{"formula": "PbCdSe2", "sg": "P6_3mc", "xc": "r²SCAN", "volume [Å³ per atom]": 30.6}
{"formula": "Li2SiSe3", "sg": "Cmc21", "xc": "PBEsol", "volume [Å³ per atom]": 22.7}
{"formula": "La2Ir4InGa3", "sg": "P-4m2", "xc": "BLYP", "elastic constant C33 [GPa]": 156.4, "elastic constant C44 [GPa]": 11.08, "Poisson's ratio (Hill average)": 0.413}
{"formula": "In7GaP3As5", "sg": "P1", "case": "neutral antisite As on the In sublattice (As_In) (site 6 of 7), 32-atom supercell, elemental reference states", "xc": "r2SCAN+D3(BJ)+SOC", "defect formation energy [eV]": 2.24}
{"formula": "Fe5Co6Si", "sg": "Immm", "xc": "r²SCAN", "density of states within about 0.4 eV of the Fermi level [states/eV per atom]": 0.390, "spin polarisation near the Fermi level [%]": -26.89, "largest spin moment on one atom [μB]": 3.149}
{"formula": "Pt5S4Se6", "sg": "P3m1", "case": "neutral Se-on-Pt antisite (site 2 of 5), 60-atom cell", "xc": "PBE0", "theoretical widest gap near the Fermi level [eV]": 0.905, "theoretical gap between filled and empty levels [eV]": 0.905}
{"formula": "TaNb3Cr3", "sg": "P6mm", "xc": "r²SCAN", "volume [Å³ per atom]": 15.4}
{"formula": "Y4ScSb5", "case": "slab model of the (100) surface, parent-cubic {310} orientation, thickness of about 14 Å, with replacement of the outermost yttrium by lutetium", "xc": "rev-vdW-DF2", "work function [eV]": 4.42}